Task: estimate the r2SCAN+rVV10 result for the reaction Et2S → C2H5S* + C2H5* (Et2S = diethyl sulfide) on bare Ru(0001) (1.01 nm² cell) (remark: this method missed its lab check on barriers; a lower path may exist).
Answer: E_a from the adsorbed state 0.83 eV and E_TS relative to the separated reactants -1.59 eV

Task: estimate the rev-vdW-DF2//r2SCAN+rVV10 result for the reaction Ru(chd)(CO)3 → C9H7O3Ru* + H* (by C-H scission, on the surface's metal atoms; Ru(chd)(CO)3 = tricarbonyl(1,3-cyclohexadiene)ruthenium) at a full inhibitor layer of pyridine (bound by pyridine → C5H4N* + ½ H2; 4.5 per nm²) on bare TiN(100) (1.78 nm² cell) (remark: not checked against measurements; from a constrained structure, not a true saddle; its electronic state is in doubt).
Answer: E_a from the adsorbed state 3.68 eV

Q: What does RPBE//r2SCAN+rVV10 give for the reaction SiMe2(nBu)(NMe2) → C8H20NSi* + H* (by C-H scission; SiMe2(nBu)(NMe2) = butyl(dimethylamino)dimethylsilane) on bare Cu(111) (1.48 nm² cell) (remark: r2SCAN+rVV10 missed its lab check on barriers; a lower path may exist)?
A: The E_a from the adsorbed state is 1.58 eV and the E_TS relative to the separated reactants is 2.56 eV.

Task: estimate the HSE06-D3(BJ)//r2SCAN+rVV10 result for the reaction PH3(g) → PH2* + H* (dissociative adsorption) at the two atoms of one dimer (bare Ge and bare Ge) on clean strained Ge(001)-(2×1), ε_∥ = −1.5% (cell cross-section 2.48 nm² parallel to the surface) (remark: r2SCAN+rVV10 missed its lab check on barriers).
Answer: activation barrier from the adsorbed state 1.01 eV, E_TS relative to separated reactants -0.14 eV and energy barrier of the reverse step 1.47 eV

Task: estimate the HSE06-D3(BJ)//r2SCAN+rVV10 result for the etch step (*Ge)(*Si)(*SiCl)SiCl + HCl(g) → (*Ge)(*Si)SiCl2 + *SiHCl (HCl breaking the Si-Si dimer bond; Ge in place of one of the site's Si neighbours) on Si(100)-(2×1) slab fully Cl-capped at the dimers, one Cl per dimer atom (simulation cell with a 1.18 nm² cross-section parallel to the surface) (remark: r2SCAN+rVV10 missed its lab check on barriers; a lower path may exist).
Answer: intrinsic activation energy (relative to the adsorbed reactant) 1.84 eV, transition state energy with respect to the separated reactants 1.67 eV, E_b,rev 1.79 eV and effective activation energy E_a,eff (largest uphill climb from any state to a later one) 1.84 eV

Q: What does r2SCAN+rVV10 give for the reaction Mo(PhEt)(PhEt·H)* + H2 → Mo(PhEt·H)(H2)* + PhEt (with the co-reactant's H-H bond parted) on amorphous SiO2 with 4.1 OH per nm², carrying the product of O-H* + Mo(PhEt)2 → O-Mo(PhEt)(PhEt·H)* (cell footprint 1.45 nm²) (remark: not checked against measurements; a lower path may exist; one patch of a glass that a learned potential made; the precursor's own reaction is doubtful; the slab has a lower form)?
A: The E_a from the adsorbed state is 1.07 eV and the E_TS relative to the separated reactants is 0.99 eV.

Q: What does rev-vdW-DF2//r2SCAN+rVV10 give for the reaction O-H* + MoO2Cl2 → O-MoO2Cl* + HCl (first ligand exchange) on 4H-SiC(0001), with one OH on each top Si atom (cell cross-section 0.98 nm² parallel to the surface) (remark: r2SCAN+rVV10 missed its lab check on barriers; a higher saddle may lie on the way; on the hexagonally stacked one of this polytype's two terraces)?
A: The activation barrier from the adsorbed state is 0.73 eV, the E_TS relative to separated reactants is 0.40 eV, the reverse activation energy from the adsorbed products is 0.84 eV and the energetic span of the reaction path, desorption included (largest rise from any state to a later one) is 0.73 eV.

Task: estimate the r2SCAN+rVV10 result for the reaction HfCpCl3 → HfCl3* + C5H5* (HfCpCl3 = trichloro(cyclopentadienyl)hafnium) on bare (111) face of platinum (cell footprint 1.07 nm²) (remark: this method missed its lab check on barriers; a lower path may exist; its electronic state is in doubt; the saddle covers only part of the step).
Answer: E_a from the adsorbed state 0.65 eV and E_TS relative to the separated reactants -1.35 eV

Q: What does HSE06-D3(BJ)//r2SCAN+rVV10 give for the reaction Ru(PhEt)(Et-chd·H)* + H2 → RuH(PhEt)* + Et-chd·H2 on Cu2O(100) with 5.6 bridging OH per nm² (a model of copper's native oxide), carrying the product of O-H* + Ru(PhEt)(Et-chd) → O-Ru(PhEt)(Et-chd·H)* (cell footprint 1.43 nm²) (remark: not checked against measurements; a lower path may exist; a spin crossing wasn't calculated; an unconfirmed saddle; its electronic state is in doubt; the path was followed in a higher electronic state; the saddle may be that of another motion)?
A: The E_a from the adsorbed state is 0.93 eV and the E_TS relative to the separated reactants is 0.80 eV.

Task: estimate the HSE06-D3(BJ)//r2SCAN+rVV10 result for the reaction GaCl(g) + H* → GaHCl* (insertion in a surface bond) at a surface Ga atom on H-covered GaN(0001) (H on three top atoms in four, 1.05 nm² cell) (remark: not checked against measurements).
Answer: activation barrier from the adsorbed state 2.00 eV, E_TS relative to separated reactants 0.01 eV and energy barrier of the reverse step 1.92 eV

Q: What does rev-vdW-DF2//r2SCAN+rVV10 give for the ligand transfer Cl* + HCOOH → HCOO* + HCl, which hands HCOO to a top Co atom (originally bonded to 5 Cl) on (101̄4) CoCl₂ (simulation cell with a 1.49 nm² cross-section parallel to the surface) (remark: r2SCAN+rVV10 missed its lab check on barriers)?
A: The intrinsic activation energy (relative to the adsorbed reactant) is 0.93 eV, the transition state energy with respect to the separated reactants is 0.19 eV, the reverse activation energy from the adsorbed products is 0.05 eV and the effective barrier including desorption, defined as the largest rise from any state to a later state is 1.06 eV.

Q: What does HSE06-D3(BJ)//r2SCAN+rVV10 with a ωB97M-V cluster correction give for the reaction GeH4(g) → GeH3* + H* (dissociative adsorption; GeH3 goes to the Ge atom and H to the Sn atom) at the two atoms of one dimer (bare Ge and bare Sn) on H/Ge(001)-(2×1), H-covered everywhere but the reaction site (cell cross-section 2.56 nm² parallel to the surface) (remark: r2SCAN+rVV10 missed its lab check on barriers)?
A: The activation barrier from the adsorbed state is 1.35 eV, the E_TS relative to separated reactants is 0.90 eV and the maximum uphill energy along the reaction pathway, from any state to any later one is 1.35 eV.

Task: estimate the rev-vdW-DF2//r2SCAN+rVV10 result for the reaction Si2H6(g) → SiH3* + SiH3* (dissociative adsorption) at the two atoms of one dimer (bare Ge and bare Ge) on otherwise H-covered Si0.75Ge0.25(001)-2×1, strained to the lattice of Si (−1.0%) (2.36 nm² cell) (remark: r2SCAN+rVV10 missed its lab check on barriers; one random arrangement of the alloy).
Answer: activation barrier from the adsorbed state 0.38 eV, E_TS relative to separated reactants -0.02 eV, energy barrier of the reverse step 1.88 eV and maximum uphill energy along the reaction pathway, from any state to any later one 0.38 eV

Task: estimate the ωB97M-V//r2SCAN+rVV10 result for the reaction N-H* + Hf(NEtMe)4 → N-Hf(NEtMe)3* + HNEtMe (Hf(NEtMe)4 = tetrakis(ethylmethylamido)hafnium) on AlN(0001), with NH2 on three in four of the top Al atoms and NH3 on the rest (1.00 nm² cell) (remark: r2SCAN+rVV10 missed its lab check on barriers; crowded by its periodic images; the polar slab has an unscreened field).
Answer: E_a from the adsorbed state 1.02 eV and E_TS relative to the separated reactants -0.11 eV

Task: estimate the RPBE//r2SCAN+rVV10 result for the reaction SiH3CH3(g) → SiH3* + CH3* (dissociative adsorption) at the two atoms of one dimer (bare Ge and bare Ge) on H/Si(001)-(2×1), H-covered everywhere but the reaction site (cell cross-section 2.36 nm² parallel to the surface) (remark: r2SCAN+rVV10 missed its lab check on barriers).
Answer: activation barrier from the adsorbed state 1.51 eV, E_TS relative to separated reactants 1.70 eV, energy barrier of the reverse step 2.66 eV and maximum uphill energy along the reaction pathway, from any state to any later one 1.70 eV

Task: estimate the rev-vdW-DF2//r2SCAN+rVV10 result for the reaction N-H* + Ru(C6H6)(chd) → N-Ru(C6H6)(chd·H)* (Ru(C6H6)(chd) = (benzene)(1,3-cyclohexadiene)ruthenium) on amorphous Si3N4 with 4.3 NH2 and 4.3 NH per nm² (1.16 nm² cell) (remark: r2SCAN+rVV10 missed its lab check on barriers; a lower path may exist; its edge-sharing tetrahedra may be unusually reactive; one patch of a glass that a learned potential made; other bonds change too; the slab has a lower form).
Answer: E_a from the adsorbed state 1.74 eV and E_TS relative to the separated reactants 0.94 eV

Task: estimate the ωB97M-V//r2SCAN+rVV10 result for the reaction O-H* + MoO2Cl2 → O-MoO2Cl* + HCl (first ligand exchange) on hydroxylated rutile SnO₂(110) with 4.7 terminal OH and 4.7 bridging OH per nm² (cell cross-section 1.29 nm² parallel to the surface) (remark: r2SCAN+rVV10 missed its lab check on barriers; sensitive to the slab's thickness).
Answer: activation barrier from the adsorbed state 0.91 eV, E_TS relative to separated reactants -0.17 eV, reverse activation energy from the adsorbed products 0.27 eV and energetic span of the reaction path, desorption included (largest rise from any state to a later one) 0.91 eV

Q: What does ωB97M-V//r2SCAN+rVV10 give for the ligand transfer F* + TiCl4 → Cl* + TiFCl3, which hands Cl to a top Al atom (originally bonded to 5 F) on α-AlF₃(011̄2) (CN = 5 site) (simulation cell with a 1.92 nm² cross-section parallel to the surface) (remark: r2SCAN+rVV10 missed its lab check on barriers; a higher saddle may lie on the way; a lower path may exist; the saddle may be that of another motion)?
A: The intrinsic activation energy (relative to the adsorbed reactant) is 1.08 eV, the transition state energy with respect to the separated reactants is -0.48 eV and the reverse activation energy from the adsorbed products is 0.02 eV.

Task: estimate the rev-vdW-DF2//r2SCAN+rVV10 result for the reaction O-H* + Ru(C6H6)(chd) → O-Ru(C6H6)(chd·H)* (Ru(C6H6)(chd) = (benzene)(1,3-cyclohexadiene)ruthenium) on OH-terminated amorphous TiO₂ (4.1 OH nm⁻²) (cell footprint 1.46 nm²) (remark: r2SCAN+rVV10 missed its lab check on barriers; a lower path may exist; one patch of a glass that a learned potential made).
Answer: E_a from the adsorbed state 0.48 eV and E_TS relative to the separated reactants -0.49 eV

Task: estimate the HSE06-D3(BJ)//r2SCAN+rVV10 result for the etch step *Ga + *OH + HF(g) → *Ga-F + H2O(g) (HF turning OH into H2O, with its F going to Ga) on amorphous InGaZnO₄ (6.9 OH/nm²) (simulation cell with a 1.16 nm² cross-section parallel to the surface) (remark: not checked against measurements; one patch of a glass that a learned potential made; the barrier may be largely the molecule's release from another site; the surface is metastable, as it has a lower form).
Answer: intrinsic activation energy (relative to the adsorbed reactant) 0.27 eV, transition state energy with respect to the separated reactants -0.49 eV, reverse activation energy from the adsorbed products 0.47 eV and effective barrier including desorption, defined as the largest rise from any state to a later state 0.63 eV

Task: estimate the ωB97M-V//r2SCAN+rVV10 result for the reaction C5H7O2* + H2O → Hacac + OH* at a full inhibitor layer of acetylacetone (enol) (bound by Hacac + OH* → C5H7O2* + H2O; 3.0 per nm²) on hydroxylated monoclinic ZrO2(-111), with 4.5 bridging OH per nm² (1.33 nm² cell) (remark: r2SCAN+rVV10 missed its lab check on layers' densities and losses).
Answer: E_a from the adsorbed state 1.58 eV, E_TS relative to the separated reactants 0.74 eV and ΔE, separated reactants → separated products 1.18 eV

Task: estimate the rev-vdW-DF2//r2SCAN+rVV10 result for the reaction C3H9OSi* + H2O → C3H10OSi + OH* at a full inhibitor layer of methoxytrimethylsilane (bound by SiMe3(OMe) + H* → SiC3H9* + CH4O; 2.5 per nm²) on OH-terminated amorphous HfO₂ (6.7 OH nm⁻²) (cell footprint 1.19 nm²) (remark: r2SCAN+rVV10 missed its lab check on layers' densities and losses; one patch of a glass that a learned potential made).
Answer: E_a from the adsorbed state 0.99 eV, E_TS relative to the separated reactants 0.14 eV, reaction energy from the separated reactants to the adsorbed products -0.17 eV, ΔE, separated reactants → separated products 0.45 eV and ΔE_des (gaseous product) 0.61 eV

Q: What does r2SCAN+rVV10 give for the reaction Ru(tmm)(CO)3 → Ru(CO)3* + tmm* (Ru(tmm)(CO)3 = tricarbonyl(trimethylenemethane)ruthenium) on Ru(0001) surface covered by disordered RuO₂ with 3.8 OH/nm² (Ru native-oxide model) (cell footprint 1.57 nm²) (remark: this method missed its lab check on barriers; includes a change of the surface's moments; one patch of a glass that a learned potential made; the adsorbed molecule has a nearly broken bond)?
A: The E_a from the adsorbed state is 1.99 eV.

Q: What does rev-vdW-DF2//r2SCAN+rVV10 give for the ligand transfer O* + NbF5 → O-NbF4* + F*, which hands F to a top Ga atom (originally bonded to 3 O) on unmodified β-Ga₂O₃(010) surface (simulation cell with a 1.37 nm² cross-section parallel to the surface) (remark: not checked against measurements; a higher saddle may lie on the way; a ligand has nearly transferred in the adsorbed state; the saddle may be that of another motion; the surface is metastable, as it has a lower form)?
A: The intrinsic activation energy (relative to the adsorbed reactant) is 0.15 eV.

Task: estimate the rev-vdW-DF2//r2SCAN+rVV10 result for the reaction RuCp2 → C10H9Ru* + H* (by C-H scission; RuCp2 = bis(cyclopentadienyl)ruthenium) on amorphous WO₃ with an OH density of 4.1 nm⁻², as a model of native W oxide (cell footprint 1.46 nm²) (remark: r2SCAN+rVV10 missed its lab check on barriers; one patch of a glass that a learned potential made).
Answer: E_a from the adsorbed state 1.59 eV and E_TS relative to the separated reactants 0.71 eV

Task: estimate the HSE06-D3(BJ)//r2SCAN+rVV10 result for the ligand transfer F* + Hhfac → hfac* + HF, which hands hfac to a top Mg atom (originally bonded to 5 F) on MgF2(110) (1.58 nm² cell) (remark: r2SCAN+rVV10 missed its lab check on barriers; a lower path may exist; the products lie above the transition state; the saddle covers only part of the step).
Answer: activation barrier relative to the initial state 0.40 eV and transition state energy with respect to the separated reactants -0.86 eV